According to r2SCAN, a Ga atom (bonded to 5 O; to 4 O without the defect; 2.59 Å from the defect) at an O vacancy with one H 2.6 Å away (charge -1; as H on metal; the missing O was bonded to 1 In, 1 Ga and 1 Zn; the metals nearest to the vacant site are In at 1.5 Å, Ga at 1.6 Å, Ga at 2.6 Å, Ga at 3.5 Å and Ga at 3.6 Å) in amorphous InGaZnO4 (a-InGaZnO4) (remark: not checked against measurements; a learned potential made the glass; the structure isn't a minimum in HSE06; metals trap two of the electrons, and in HSE06 such forms are almost never as stable as charge +1; without the cell's charged background, about 0.2 eV higher per unit of positive charge; with the core hole its sign may differ) has an initial-state ΔBE(Ga 1s) vs. the Ga mean in the defect-free film of -0.09 eV and a Ga 1s binding energy shift without final-state effects, relative to the same atom in the absence of the defect of -0.17 eV.